Compound; Symmetry; Method; L* (CIELAB colour); Colour parameter a*; b*; C*_ab
iron aluminum silicide (Fe6AlSi); #123; r²SCAN; 83; 1; 8; 8